compound & symmetry & case & method & remark & surface energy [J/m2] & expt. \\
\hline
(11$\bar{2}$0)-oriented GaAlAs$_2$ surface & P3m1 & film 4.0 angstroms in thickness & WC & doubtful: it includes the strain energy of another functional's geometry & 0.62 & - \\
(001)-oriented TaSi$_2$ surface & I4/mmm & film 12.3 angstroms in thickness & GGA-PBE & doubtful: it includes the strain energy of another functional's geometry & 1.96 & - \\
(100)-oriented Sc$_2$O$_3$ surface & C2/m & film 22.5 angstroms in thickness & rev-vdW-DF2 & doubtful: it includes the strain energy of another functional's geometry & 1.18 & - \\
(11$\bar{2}$0)-oriented TaSiC$_2$ surface & R3m & film 6.4 angstroms in thickness & GGA-PBEsol & - & 2.06 & - \\
(010)-oriented PtPdGeSi surface & Pmc2$_1$ & film 12.2 angstroms in thickness & PET-MAD-S 1.6 (machine-learned potential) & - & 1.59 & - \\
rhombohedral Sb & R-3m & (0001) surface, 3.7 Å film & LDA & doubtful: it includes the strain energy of another functional's geometry & 0.34 & - \\
(110)-oriented WGeSi surface & I4mm & film 11.5 angstroms in thickness & GGA-PBEsol & - & 2.25 & - \\
(100)-oriented α-cristobalite SiO$_2$ surface & P4$_1$2$_1$2 & film 7.5 angstroms in thickness & SCAN & doubtful: it includes the strain energy of another functional's geometry & 0.62 & SiO2 (amorphous): mean surface energy = 0.26 J/m² (296 K, total surface energy, anhydrous, heat of solution) \\
baddeleyite (ZrO$_2$) & - & (001) slab, film 5.2 angstroms in thickness & GGA-PBE & doubtful: it includes the strain energy of another functional's geometry & 1.08 & ZrO2 (monoclinic, P21/c): mean surface energy = 1.9 J/m² (surface enthalpy, derived from experimental data) \\
GaAlO3 & Cc & (010) surface, 5.6 Å film & r²SCAN & - & 1.20 & - \\
(001)-oriented Pd surface & - & film 5.8 angstroms in thickness & PET-MAD-S 1.6 (machine-learned potential) & - & 1.76 & Pd (fcc, Fm-3m): mean surface energy = 2.1 J/m² \\
(010)-oriented ScCoSi surface & Pnma & film 6.0 angstroms in thickness & r²SCAN & doubtful: it includes the strain energy of another functional's geometry & 2.22 & - \\
(100)-oriented YNi$_2$B$_2$C surface & I4/mmm & film 7.0 angstroms in thickness & MACE-MPA-0 (machine-learned potential) & - & 1.95 & - \\
(0001)-oriented Mo$_2$P$_2$O surface & R$\bar{3}$m & film 6.2 angstroms in thickness & r²SCAN & doubtful: it includes the strain energy of another functional's geometry & 0.90 & - \\
(110)-oriented PtSn$_4$ surface & Ccce & film 11.2 angstroms in thickness & r²SCAN & doubtful: it includes the strain energy of another functional's geometry & 0.64 & - \\
Ta2VC3 & Immm & (010) surface, 10.9 Å film & PET-MAD-S 1.6 (machine-learned potential) & - & 1.56 & - \\